NpSe3 (P21/m) by r²SCAN+rVV10 -> mass per unit volume 7.26 g/cm³, energy relative to competing phases -9 meV atom⁻¹, cohesive energy per atom 4.49 eV per atom, Fermi-level density of states 0.10 per eV per atom
thallium cadmium fluoride (P3m1, #156) by r²SCAN -> mass per unit volume 7.36 g/cm³, energy relative to competing phases 84 meV atom⁻¹, cohesive energy per atom 3.33 eV per atom; vs experiment: TlCdF3 (perovskite (cubic), Pm-3m): density 7.309 g/cm³ (298 K, X-ray)
CuBiBa2Se4 (Cmc21, #36) by r²SCAN+rVV10 -> mass per unit volume 6.15 g/cm³, cohesive energy per atom 4.10 eV per atom
CoMn (Pm-3m, #221) by GGA-PBE -> mass per unit volume 8.14 g/cm³, energy relative to competing phases 11 meV atom⁻¹, cohesive energy per atom 4.47 eV per atom, Fermi-level density of states 0.82 per eV per atom
hexagonal lanthanum bromide by r²SCAN -> mass per unit volume 4.94 g/cm³, cohesive energy per atom 4.28 eV per atom; vs experiment: density 5.07 g/cm³, cohesive energy 4.32 eV per atom (heats of formation)
YRhPtSnSi (P4/nmm) by r²SCAN -> mass per unit volume 9.49 g/cm³, cohesive energy per atom 5.70 eV per atom, Fermi-level density of states 0.353 per eV per atom
SrCaPd (Pnma) by r²SCAN -> mass per unit volume 4.35 g/cm³, energy relative to competing phases 14 meV atom⁻¹, cohesive energy per atom 3.15 eV per atom, Fermi-level density of states 0.41 per eV per atom
DySbTe (P4/nmm, #129) by GGA-PBE -> mass per unit volume 8.07 g/cm³, energy relative to competing phases -56 meV atom⁻¹, Fermi-level density of states 0.25 per eV per atom
NaUO2Br2 (Amm2) by r²SCAN+U -> mass per unit volume 4.89 g/cm³, energy relative to competing phases 43 meV atom⁻¹
MgGd (P4/mmm, #123) by r²SCAN -> mass per unit volume 5.33 g/cm³, energy relative to competing phases -13 meV atom⁻¹, cohesive energy per atom 2.96 eV per atom, Fermi-level density of states 0.72 per eV per atom; vs experiment: MgGd (CsCl type, Pm-3m): density 5.442 g/cm³ (powder, 302 K, X-ray diffraction)
tellurium (I4/mmm, #139) by GGA-PBE -> mass per unit volume 6.43 g/cm³, energy relative to competing phases 72 meV atom⁻¹, cohesive energy per atom 2.34 eV per atom, Fermi-level density of states 0.54 per eV per atom; vs experiment: Te (P3121): cohesive energy 197 kJ/mol (heat of atomisation); Te (rhombic): density 6.24 g/cm³ (293 K)
LaNa3Br6 (P21/c, #14) by r²SCAN+rVV10 -> mass per unit volume 4.01 g/cm³, energy relative to competing phases 51 meV atom⁻¹, cohesive energy per atom 3.60 eV per atom
PtGeTe2Br2 (P3m1, #156) by r²SCAN+rVV10 -> mass per unit volume 6.62 g/cm³, energy relative to competing phases 47 meV atom⁻¹, cohesive energy per atom 3.49 eV per atom
LaNbN2I2 (I4mm) by r²SCAN+rVV10 -> mass per unit volume 5.57 g/cm³, energy relative to competing phases 126 meV atom⁻¹, cohesive energy per atom 5.30 eV per atom
CrZn3S4 (P-43m, #215) by r²SCAN -> mass per unit volume 3.90 g/cm³, energy relative to competing phases 119 meV atom⁻¹, cohesive energy per atom 3.31 eV per atom, Fermi-level density of states 0.22 per eV per atom
NbCu2KSe4 (Ama2, #40) by r²SCAN -> mass per unit volume 4.55 g/cm³, energy relative to competing phases -2 meV atom⁻¹, cohesive energy per atom 4.02 eV per atom
RbFrI2 (R-3m, #166) by r²SCAN+rVV10 -> mass per unit volume 4.33 g/cm³, energy relative to competing phases 32 meV atom⁻¹
GdCs5O4 (I-4, #82) by GGA-PBE -> mass per unit volume 4.07 g/cm³, energy relative to competing phases 27 meV atom⁻¹, cohesive energy per atom 3.57 eV per atom
Hg3Te2At2 (I213) by r²SCAN+rVV10 -> mass per unit volume 8.18 g/cm³, energy relative to competing phases -34 meV atom⁻¹
Sn2Pt3Pd3Si (P-62m, #189) by r²SCAN -> mass per unit volume 13.23 g/cm³, energy relative to competing phases 17 meV atom⁻¹, cohesive energy per atom 5.10 eV per atom, Fermi-level density of states 0.18 per eV per atom
Al3Pd2Y (P6/mmm, #191) by r²SCAN -> mass per unit volume 6.08 g/cm³, energy relative to competing phases -35 meV atom⁻¹, cohesive energy per atom 4.76 eV per atom, Fermi-level density of states 0.38 per eV per atom
RbKMn2F6 (Fm-3m) by r²SCAN+U -> mass per unit volume 3.87 g/cm³
BiY4O4Cl (C2/m, #12) by r²SCAN+rVV10 -> mass per unit volume 5.84 g/cm³, energy relative to competing phases 29 meV atom⁻¹, cohesive energy per atom 6.48 eV per atom
ScRhBi (P-62c) by r²SCAN -> mass per unit volume 9.78 g/cm³, energy relative to competing phases 83 meV atom⁻¹, cohesive energy per atom 4.63 eV per atom, Fermi-level density of states 0.63 per eV per atom